Simulation summary

According to DFT-LDA, Zn substituting for Ga (site 1 of 4) in Ga4Te2SeS (space group P3m1) (1 in 16) (remark: doubtful: the moment doesn't fit the electron count, so bands are partly filled on this k-mesh) has a cell spin magnetic moment of 0.544 Bohr magnetons and a highest spin magnetic moment among all atomic sites of 0.048 Bohr magnetons.
At the r2SCANh level, Hf1 O9 Pb3 Ti1 Zr1 (space group Cm, #8) shows a theoretical VBM–CBM gap of 3.94 eV.
At the GGA-PBE level, Nb1 Si4 Ti2 W1 (space group Pmm2, #25) shows an average volume per atom of 15.2 A^3/atom.
According to r²SCAN, Ge2 Ni1 Ti1 (space group Pmn21, #31) has an average volume per atom of 14.7 A^3/atom.
According to B3LYP, a neutral vacant zirconium site in yttrium zirconate (Y2Zr2O7) (space group Fd-3m, #227) (44 atoms per supercell) has a theoretical HOMO-LUMO energy gap ΔE_HL of 0.000 eV, a cell spin magnetic moment of 4 Bohr magnetons and a highest spin magnetic moment among all atomic sites of 0.598 Bohr magnetons.
According to PBEsol+D3(BJ), CsRbNa2Be2F8 (space group P3) has an electron effective mass of 0.58 m0.
According to GGA-PBEsol, ordered PdSe1.25S0.75 (space group R3, #146) (remark: doubtful: it includes the strain energy of another functional's geometry) has a formation energy referenced to the Pa-3 phases of PdSe2 and PdS2 of 33.08 meV per atom.
At the GGA-PBE level, an aluminum substitutional on silicon in La1 Lu1 O7 Si2 (space group C2, #5) (25% Al doping) shows a cell spin magnetic moment of 0.949 Bohr magnetons and a highest spin magnetic moment among all atomic sites of 0.251 Bohr magnetons.